DFT results

Calculations on Be₂La₂O₅ (#15) (at 300 K) with r²SCAN yield a cubic-to-harmonic force ratio in percent at classical thermal displacements of 13, a percentage contribution of four-phonon processes to the scattering of heat-carrying phonons of 20 and an off-diagonal contribution to lattice thermal conductivity in percent of 22.

Calculations on AlMg₁₄CuO₁₆ (#123) (at 300 K) with r²SCAN yield a cubic-to-harmonic force ratio in percent at classical thermal displacements of 13 and a percentage contribution of four-phonon processes to the scattering of heat-carrying phonons of 9.

With r²SCAN, we obtain for MgCaSe₂ (#166) (at 600 K) a cubic-to-harmonic force ratio in percent at classical thermal displacements of 28, a percentage contribution of four-phonon processes to the scattering of heat-carrying phonons of 20 and an off-diagonal contribution to lattice thermal conductivity in percent of 9.

Calculations on Pd₃S (#63) (at 300 K) with r²SCAN yield a cubic-to-harmonic force ratio in percent at classical thermal displacements of 23, a percentage contribution of four-phonon processes to the scattering of heat-carrying phonons of 11 and an off-diagonal contribution to lattice thermal conductivity in percent of 7.

Calculations on MgCrN2 (P63/mmc) (at 300 K) with r²SCAN yield a cubic-to-harmonic force ratio in percent at classical thermal displacements of 10, a percentage contribution of four-phonon processes to the scattering of heat-carrying phonons of 2 and an off-diagonal contribution to lattice thermal conductivity in percent of 0.00.

Calculations on MoWScO₆ (#163) (at 300 K) with r2SCAN+U yield a cubic-to-harmonic force ratio in percent at classical thermal displacements of 14, a percentage contribution of four-phonon processes to the scattering of heat-carrying phonons of 3 and an off-diagonal contribution to lattice thermal conductivity in percent of 4.

Calculations on zinc-blende CdS (F-43m) (at 300 K) with r²SCAN yield a cubic-to-harmonic force ratio in percent at classical thermal displacements of 24, a percentage contribution of four-phonon processes to the scattering of heat-carrying phonons of 33 and an off-diagonal contribution to lattice thermal conductivity in percent of 1.

With r²SCAN, we obtain for InScO₃ (#148) (at 300 K) a cubic-to-harmonic force ratio in percent at classical thermal displacements of 16, a percentage contribution of four-phonon processes to the scattering of heat-carrying phonons of 3 and an off-diagonal contribution to lattice thermal conductivity in percent of 3.